Calculated properties

With r2SCAN+rVV10, we obtain for ordered Ta0.5Nb0.5N (space group P-3m1) (remark: doubtful: it includes the strain energy of another functional's geometry) an E_f of -1.39 eV per atom. With rev-vdW-DF2, we obtain for BiScO3 (bismuth scandate) (space group P4mm) an E_f of -2.48 eV per atom. Calculations on Fe5Co4Pt (space group P4/mmm) with SevenNet-l3i5 (machine-learned potential) yield an elastic constant C44 of 133.2 GPa, a VRH Poisson's ratio of 0.325, a vL (polycrystal) of 5.526 km s⁻¹, a transverse wave speed cT in a polycrystalline solid of 2.817 km s⁻¹ and a Debye temperature from elastic constants of 420.6 K. Calculations on TiMoN2 (space group P-3m1) with revPBE yield an elastic constant C13 of 160.7 GPa, an elastic constant C33 of 726.0 GPa, an elastic constant C44 of 233.0 GPa, a VRH Poisson's ratio of 0.220, a vL (polycrystal) of 9.004 km s⁻¹ and a transverse wave speed cT in a polycrystalline solid of 5.395 km s⁻¹. With LDA, we obtain for NaMnAs (space group P4/nmm) (under biaxial strain of -1.2% in the (110) plane) a magnetization M of 0.00 μB/atom. With rev-vdW-DF2, we obtain for α-MoO3 (space group Pnma) (+2% uniaxial strain along [100], other dimensions held) an average nearest-neighbor distance of 1.770 Å, a minimum first-shell distance around Mo of 1.684 Å and a distance from molybdenum to the furthest atom in its first coordination sphere of 1.948 Å. With PET-OMat-S (machine-learned potential), we obtain for Ni2NCl (space group P-4m2) a lowest q = 0 optical phonon frequency ν_opt (minus sign if imaginary) of 120.1 cm^-1. With PET-MAD-S 1.6 (machine-learned potential), we obtain for Nb3V2CN4 (space group Amm2) (under biaxial strain of +3% in the (010) plane) an energy difference ΔE with respect to the unstrained lattice of 36.64 meV atom⁻¹ and an avg. in-plane stress (+ = tension) of 18.73 GPa. With LDA, we obtain for Pb2HgSe3 (space group P-3m1) (remark: doubtful: the cell is unstable against strain in DFT) a VRH shear modulus G of 11.58 GPa, a Young's modulus E in the Hill approximation of 32.77 GPa, an elastic constant C11 of 85.68 GPa, an elastic constant C12 of 57.28 GPa, an elastic constant C13 of 51.97 GPa and an elastic constant C33 of 83.47 GPa. With PBE, we obtain for GaBP2 (space group P3m1) an E_f of -0.14 eV per atom. With TPSS, we obtain for Pb2TiTaO6 (space group P4/mmm) (+0.5% [100] uniaxial strain) (remark: doubtful) a largest on-site spin moment of 0.440 Bohr magnetons. Calculations on ordered Ga0.75Al0.25P (space group P3m1) (under uniaxial strain of +2% in the [0001] direction, other dimensions fixed) with PBEsol yield a static relative permittivity of 12.2. With TPSS, we obtain for CoAg2Cu (space group R3m) (-3% [0001] uniaxial strain) a magnetization M of 0.43 μB/atom. Calculations on Sc2ZnO4 (space group R3m) with SevenNet-l3i5 (machine-learned potential) yield a VRH shear modulus G of 55.95 GPa, a Young's modulus E in the Hill approximation of 149.2 GPa, an elastic constant C11 of 243.8 GPa, an elastic constant C12 of 144.7 GPa, an elastic constant C13 of 87.98 GPa and an elastic constant C33 of 223.2 GPa. Calculations on tetragonal lead titanate (under biaxial strain of -0.5% in the (110) plane) with PBEsol yield an out-of-plane strain normal to (110) of 0.271 %. Calculations on WNbS3Se (space group P3m1) with r2SCAN+D3(BJ)-ATM yield a calculated bandgap of 0.00 eV. With PBEsol, we obtain for HfVO4 (space group Cmmm) (+2.25% [001] uniaxial strain) a D(E) averaged from about 0.2 eV below to about 0.2 eV above EF of 0.520 states/eV per atom, a spin polarisation of the electronic states near the Fermi level of 99.99 %, a largest on-site spin moment of 1.018 Bohr magnetons, an energy difference ΔE with respect to the unstrained lattice of 4.813 meV atom⁻¹ and a uniaxial stress (tension positive) of 6.577 GPa. Calculations on HfSi5C6 (space group P3m1) with MACE-MPA-0 (machine-learned potential) yield an E_f of -0.13 eV per atom. With PBE+U, we obtain for La2TiCrO7 (space group Cmc21) a cell volume per atom of 12.6 Å^3/atom. Calculations on Au3Ni (space group Pm-3m) (with the lattice vectors of Pt3Ni) with EAM (force field) yield a vL (polycrystal) of 4.207 km s⁻¹, a transverse wave speed cT in a polycrystalline solid of 1.713 km s⁻¹ and a Debye temperature from elastic constants of 240.3 K. Calculations on Hf3SSe5 (space group P3m1) (at 4 GPa) with r2SCAN+rVV10 yield a cell volume per atom of 22.6 Å^3/atom. With PBE, we obtain for Na2NiCoAs2 (space group P-4m2) a cell volume per atom of 18.1 Å^3/atom. When CdSe (hexagonal, P63mc) is measured, the band gap is 1.7 eV. Calculations on CdSe (cadmium selenide) (space group P63mc) with HSE06@PBE yield a calculated minimum direct band gap of 1.237 eV. Calculations on AuInSe2 (space group P3m1) with PBEsol yield an E_f of -0.18 eV per atom.